DFT results

compound & space group & method & result \\
\hline
Tl2VCl6 & I4/mmm & r²SCAN+U+rVV10 & magnetisation 0.052 T \\
Tl5Np2Cl12 & P1 & r²SCAN+U & magnetisation 0.12 T \\
ClEuH$_2$O$_2$ & P2$_1$/m, monoclinic & r2SCAN & magnetisation 0.96 T \\
U$_2$CoC$_2$H & Immm, orthorhombic & r2SCAN & magnetisation 0.37 T; spin polarisation at Fermi level 67 % \\
GaNi$_9$Y$_2$ & Cmmm, orthorhombic & r2SCAN & magnetisation 0.14 T; spin polarisation at Fermi level -46 % \\
C$_{15}$H$_{14}$BrCuN$_3$O$_2$ & P-1, triclinic & r²SCAN+rVV10 & magnetisation 0.031 T \\
CoNi$_3$Zn & P2$_1$/m, monoclinic & r2SCAN & magnetisation 0.69 T; spin polarisation at Fermi level -61 % \\
BaNpO$_6$V & P312, trigonal & r²SCAN+U & magnetisation 0.16 T \\
C14H16MnN2O6 & P21/c & r²SCAN+rVV10 & magnetisation 0.17 T \\
Ge2VO6 & P21/c & r²SCAN+U & magnetisation 0.10 T \\
Mg$_3$Ni$_7$RhY & R3m, rhombohedral & r2SCAN & magnetisation 0.16 T; spin polarisation at Fermi level -27 % \\
Fe3Cr2Sb(PO4)6 & P1 & r²SCAN+U & magnetisation 0.13 T \\